We ran r²SCAN on antiperovskite Y3AlC and found that its heat of formation is -0.59 eV per atom.